Relaxed structures from a DFT study of amorphous Ti45C30N25; melt-quenched

They can include metastable forms, forms that only their symmetry keeps from distorting, and reference structures, such as a clean host or a free molecule. Many lattices were held, and may come from another functional. Learned potentials proposed many of the starting structures, and made any amorphous part.

A cell of the glass (42 C, 35 N and 63 Ti atoms), relaxed in PBEsol with its volume free:
140
Lattice="11.3039 0 0 0 11.3039 0 0 0 11.3039" pbc="T T T"
Ti 9.27 7.886 0.007
Ti 5.203 2.863 0.119
Ti 2.664 1.819 0.272
C 4.997 7.304 0.289
C 0.523 5.891 0.416
C 3.28 9.832 0.395
N 10.645 6.558 0.481
C 3.009 4.066 0.56
Ti 6.853 8.797 0.736
C 2.105 9.093 0.681
C 8.865 9.793 0.783
C 0.743 1.429 0.863
Ti 4.855 11.047 0.866
Ti 10.47 0.083 0.966
Ti 10.419 3.131 1.021
N 8.81 4.406 0.963
Ti 7.706 0.182 1.08
N 9.184 1.573 1.076
Ti 7.28 5.665 1.119
Ti 4.435 5.477 1.308
Ti 7.6 2.884 1.461
C 5.912 4.108 1.667
N 8.136 7.467 1.667
Ti 0.736 7.671 1.67
C 2.922 3.242 1.759
Ti 1.607 4.986 1.938
Ti 4.151 8.364 1.853
Ti 9.651 5.851 2.246
N 3.596 0.497 2.299
N 5.723 9.46 2.275
Ti 2.122 10.491 2.337
C 6.195 1.025 2.458
C 11.146 10.246 2.625
Ti 1.159 2.28 2.715
C 11.212 4.169 2.677
Ti 4.479 2.186 2.764
Ti 9.378 8.797 2.773
C 7.479 1.128 2.986
C 4.73 6.548 3.096
C 9.938 10.841 3.144
C 2.829 3.586 3.161
N 7.881 5.689 3.205
N 1.794 6.437 3.218
Ti 6.803 7.556 3.236
C 0.49 9.183 3.243
Ti 9.398 1.531 3.393
C 10.641 3.171 3.484
N 3.225 9.324 3.482
Ti 4.853 10.787 3.592
C 10.367 7.004 3.721
Ti 6.346 4.74 3.865
C 1.341 0.907 4.165
Ti 3.382 5.192 4.395
Ti 0.294 5.282 4.433
C 5.243 6.413 4.406
Ti 1.677 8.011 4.392
C 8.062 8.608 4.375
C 4.971 3.143 4.568
Ti 4.352 8.253 4.644
Ti 6.616 1.664 4.785
Ti 8.449 10.678 4.75
C 4.555 1.738 4.876
Ti 0.007 10.577 4.921
Ti 8.706 6.374 5.04
C 10.881 7.265 5.001
Ti 2.618 2.338 5.095
C 9.955 0.757 5.426
C 6.235 10.931 5.378
N 1.412 0.708 5.485
C 5.297 9.886 5.51
Ti 11.167 2.46 5.568
C 8.78 1.478 5.724
C 1.587 4.103 5.726
N 7.293 5.007 5.683
C 11.208 8.425 5.774
N 2.963 7.942 6.021
C 10.26 4.478 6.17
Ti 7.272 8.778 6.25
Ti 5.737 6.135 6.376
Ti 4.767 3.301 6.548
Ti 8.323 3.566 6.506
C 0.419 4.623 6.515
N 4.069 5.174 6.583
Ti 4.511 0.4 6.786
Ti 2.235 5.96 6.812
N 8.539 10.189 6.856
C 6.617 2.467 6.964
N 8.805 7.318 6.957
Ti 1.537 8.912 7.041
N 3.136 2.017 7.14
Ti 10.746 6.453 7.12
Ti 7.237 0.407 7.168
Ti 4.378 8.944 7.212
N 3.018 10.385 7.405
Ti 1.631 0.468 7.472
Ti 9.907 9.015 7.459
N 6.107 7.803 7.59
N 0.101 10.389 7.557
Ti 9.928 0.575 7.654
N 0.168 1.997 7.769
Ti 1.777 3.3 7.778
C 5.738 1.857 7.923
C 1.227 7.273 8.12
N 6.201 5.282 8.184
N 5.618 10.537 8.2
Ti 10.529 3.786 8.271
Ti 7.566 6.677 8.392
C 8.605 3.632 8.711
C 2.233 5.074 8.71
N 8.207 0.605 8.872
Ti 6.63 3.503 8.914
Ti 3.938 2.199 9.025
Ti 4.369 5.416 9.008
N 10.539 5.663 8.984
C 2.092 6.47 9.017
N 4.06 8.689 9.208
Ti 5.949 8.949 9.355
N 9.971 8.66 9.494
Ti 3.512 10.632 9.485
N 1.736 0.059 9.57
Ti 0.245 10.089 9.602
Ti 6.278 0.602 9.708
N 2.135 2.64 9.756
N 4.822 3.765 9.8
Ti 0.182 7.222 9.932
Ti 0.43 1.594 9.971
Ti 8.713 10.26 10.039
N 10.315 0.2 10.14
Ti 8.916 1.888 10.209
N 10.673 3.32 10.346
Ti 9.259 4.892 10.297
C 7.333 7.636 10.306
Ti 1.353 4.357 10.403
N 7.952 6.422 10.413
Ti 3.112 7.768 10.541
C 4.401 1.022 10.59
N 4.66 6.358 10.692
N 7.034 2.196 10.934
N 6.568 10.384 10.895
C 1.124 8.666 11.047

A cell of the glass (42 C, 35 N and 63 Ti atoms), relaxed in PBEsol with its volume free:
140
Lattice="11.3581 0 0 0 11.3581 0 0 0 11.3581" pbc="T T T"
C 3.665 1.914 0.033
N 0.716 6.06 0.121
C 9.083 6.308 0.183
Ti 5.451 9.006 0.176
Ti 2.57 9.358 0.248
C 9.29 3.317 0.302
C 9.135 7.636 0.424
Ti 8.099 1.563 0.527
Ti 7.573 4.727 0.473
C 7.038 10.946 0.588
C 6.383 2.845 0.756
C 10.598 3.597 0.794
C 1.664 11.197 0.819
Ti 4.654 4.135 0.864
Ti 8.781 9.53 0.879
C 5.64 5.837 1.01
C 6.164 7.124 1.058
Ti 0.094 7.912 1.11
N 4.187 9.981 1.288
N 2.813 4.994 1.38
N 6.845 9.849 1.412
Ti 0.842 1.656 1.526
Ti 3.733 6.818 1.486
Ti 3.594 0.466 1.692
Ti 0.703 5.11 1.836
C 10.615 9.837 1.808
N 11.194 3.321 2.006
N 1.986 8.369 2.012
N 2.461 2.234 2.328
Ti 8.852 6.654 2.318
C 7.845 4.682 2.467
N 5.381 1.119 2.639
N 8.275 1.566 2.633
Ti 9.311 3.256 2.642
Ti 1.168 10.263 2.639
Ti 6.955 0.032 2.674
Ti 6.485 2.761 2.725
Ti 9.891 0.226 2.782
C 10.886 6.827 2.8
Ti 6.456 8.533 2.785
Ti 2.934 3.923 3.084
N 4.941 4.067 3.128
Ti 6.089 5.653 3.067
Ti 3.642 9.136 3.192
C 4.785 7.339 3.303
N 0.316 0.709 3.382
N 8.212 8.09 3.567
Ti 10.187 8.849 3.605
N 3.047 11.061 3.62
C 8.33 5.049 3.726
C 3.477 6.973 3.676
Ti 1.425 7.141 3.717
N 1.313 4.955 3.773
Ti 2.056 1.37 4.032
C 10.406 6.81 4.136
C 6.179 10.15 4.238
N 9.436 10.66 4.391
Ti 4.981 0.608 4.507
C 9.673 3.047 4.835
Ti 10.772 4.809 4.821
C 0.749 9.144 4.798
N 3.035 3.033 4.872
Ti 8.202 6.621 5.099
Ti 7.96 9.325 5.107
Ti 4.855 4.132 5.166
Ti 11.343 11.102 5.235
C 6.74 11.031 5.276
N 6.38 5.504 5.357
Ti 4.953 6.986 5.369
C 5.761 2.287 5.54
N 8.86 2.289 5.551
Ti 2.103 4.691 5.589
N 3.791 8.682 5.593
Ti 2.723 10.386 5.567
Ti 7.927 4.139 5.705
N 1.654 0.753 5.861
N 0.956 6.416 5.916
Ti 8.734 0.369 6.041
Ti 10.789 7.798 6.055
N 3.718 5.606 6.237
N 6.739 7.877 6.288
C 0.972 9.32 6.265
Ti 5.354 9.605 6.262
C 4.292 0.041 6.449
Ti 3.246 1.813 6.409
C 9.614 5.428 6.427
Ti 2.345 7.668 6.47
C 6.218 2.961 6.624
C 0.605 3.625 6.663
C 9.218 9.352 6.737
N 10.485 0.742 6.862
Ti 6.25 0.792 7.102
Ti 10.163 2.896 7.132
Ti 0.271 5.504 7.498
C 6.692 3.741 7.605
Ti 6.443 6.053 7.562
Ti 0.874 0.911 7.657
N 7.963 0.21 7.905
C 9.847 8.957 7.879
Ti 7.566 8.648 7.975
C 3.385 3.018 8.102
Ti 3.664 5.015 8.291
Ti 9.127 5.69 8.315
N 2.197 7.856 8.346
C 5.616 9.603 8.261
C 2.84 1.704 8.455
N 4.848 6.664 8.451
Ti 9.823 11.034 8.514
Ti 4.117 11.241 8.482
Ti 1.412 3.306 8.633
Ti 1.188 9.545 8.673
N 1.813 5.24 8.9
N 5.626 0.964 9.05
N 9.898 3.73 8.97
N 10.728 6.469 9.101
C 7.645 6.968 9.095
Ti 3.921 8.391 9.148
Ti 7.823 3.598 9.308
N 0.345 0.08 9.376
C 7.402 5.673 9.631
C 5.964 9.38 9.566
Ti 4.639 2.566 9.725
C 2.934 10.178 9.683
Ti 7.135 11.203 9.741
Ti 1.07 6.979 9.804
Ti 9.857 8.264 9.819
Ti 10.586 2.09 10.202
N 4.303 4.61 10.245
Ti 2.079 0.675 10.309
Ti 5.429 6.26 10.31
C 9.222 10.288 10.375
C 9.248 0.382 10.493
N 0.501 8.787 10.533
Ti 10.417 5.033 10.659
C 1.182 2.704 10.761
C 6.625 2.884 10.781
Ti 2.317 4.744 10.835
N 3.818 7.685 10.998
C 2.548 2.691 11.05
Ti 11.197 10.569 11.187

A cell of the glass (42 C, 35 N and 63 Ti atoms), relaxed in PBEsol with its volume free:
140
Lattice="11.3322 0 0 0 11.3322 0 0 0 11.3322" pbc="T T T"
Ti 0.825 2.63 0.031
C 3.71 2.69 0.041
Ti 9.973 10.034 0.026
N 3.07 6.694 0.069
C 2.761 1.677 0.214
C 3.636 4.104 0.22
C 8.269 11.236 0.185
N 7.321 2.553 0.286
C 11.218 0.645 0.368
Ti 6.627 9.98 0.431
N 6.378 4.961 0.473
N 8.6 7.12 0.502
C 3.029 9.694 0.644
Ti 9.354 1.741 0.793
N 5.961 7.733 0.893
Ti 10.482 4.763 0.983
N 0.101 9.273 1.145
Ti 4.696 0.948 1.187
Ti 4.575 5.63 1.27
Ti 10.411 7.518 1.337
Ti 1.692 5.801 1.405
N 0.911 3.907 1.467
C 3.233 10.73 1.596
C 8.653 10.927 1.552
C 0.107 1.126 1.674
Ti 7.24 6.212 1.759
Ti 7.021 3.32 1.945
Ti 2.791 3.199 2.062
C 5.608 10.49 2.121
C 8.544 4.727 2.225
C 9.279 3.56 2.314
N 1.849 7.604 2.264
Ti 1.716 9.494 2.345
C 5.069 2.777 2.444
C 8.551 0.648 2.539
N 11.229 6.031 2.647
Ti 5.384 8.53 2.63
Ti 11.246 2.832 2.829
N 2.963 5.116 2.827
Ti 10.06 9.898 2.887
C 7.571 1.41 3.127
N 5.457 6.133 3.064
C 9.611 7.981 3.228
C 4.177 2.039 3.292
Ti 3.244 7.064 3.499
Ti 7.054 10.671 3.568
Ti 4.036 11.019 3.554
Ti 9.543 5.797 3.713
Ti 4.59 4.367 3.813
Ti 0.358 7.597 3.826
N 3.81 9.007 3.862
Ti 1.06 0.544 3.965
N 6.677 8.572 4.027
N 0.508 9.777 3.991
N 1.465 2.636 4.068
Ti 6.028 1.921 4.273
C 9.847 3.257 4.431
Ti 1.637 4.845 4.47
Ti 9.342 1.183 4.552
N 8.834 10.495 4.649
C 10.754 4.29 4.734
N 6.342 3.918 4.828
Ti 6.582 6.083 4.825
Ti 8.421 8.514 4.87
C 2.018 7.06 5.026
N 2.666 0.133 5.09
Ti 2.997 2.29 5.14
C 5.665 11.195 5.173
Ti 2.199 9.436 5.29
Ti 5.274 9.019 5.444
N 11.135 0.766 5.465
C 8.665 6.654 5.49
Ti 10.656 10.212 5.586
Ti 8.005 3.49 5.748
C 3.338 4.366 5.651
C 0.938 6.663 5.769
C 8.481 5.382 5.918
Ti 0.153 2.772 6.014
C 5.596 0.976 6.126
N 5.301 7.165 6.141
N 8.475 1.534 6.193
Ti 10.657 5.692 6.31
Ti 3.423 6.391 6.419
Ti 7.516 11.157 6.415
Ti 5.221 4.037 6.526
Ti 3.955 11.227 6.662
C 3.412 9.069 6.781
C 5.722 6.074 6.852
N 2.161 2.058 6.95
C 7.435 8.964 7.026
C 0.712 9.81 6.976
C 8.852 9.242 7.07
Ti 0.962 0.569 7.255
N 0.411 4.483 7.364
Ti 8.382 7.052 7.542
C 7.061 3.403 7.649
Ti 2.391 3.926 7.569
N 10.794 1.782 7.845
C 4.292 9.359 7.772
Ti 5.663 1.753 8.023
N 10.268 6.947 8.031
Ti 8.674 1.966 8.073
N 2.705 5.909 8.133
Ti 5.828 8.041 8.123
Ti 10.685 8.951 8.18
N 7.413 0.384 8.433
Ti 0.845 6.446 8.434
N 4.158 0.668 8.454
C 4.404 3.619 8.639
Ti 2.131 9.629 8.606
Ti 6.268 5.207 8.673
Ti 11.096 3.661 8.993
Ti 8.048 9.856 9.016
C 7.002 3.151 9.057
N 1.448 0.178 9.196
N 8.056 5.781 9.331
N 0.95 8.285 9.314
Ti 2.997 1.921 9.377
N 10.003 10.332 9.419
N 1.466 3.098 9.489
Ti 4.841 10.471 9.512
Ti 10.87 0.723 9.598
N 5.185 6.632 9.566
Ti 3.584 5.447 9.802
C 6.262 9.064 9.88
C 9.516 2.441 9.987
Ti 9.741 6.594 9.996
C 0.311 5.588 10.174
Ti 7.235 1.101 10.341
Ti 8.196 4.088 10.52
Ti 7.015 7.181 10.512
C 3.182 9.643 10.533
Ti 5.526 3.415 10.694
N 5.614 0.242 10.949
C 10.142 3.31 10.909
Ti 4.496 7.99 10.87
Ti 1.636 8.166 11.245
C 8.863 8.281 11.179
Ti 1.841 11.281 11.165
C 0.153 6.39 11.282
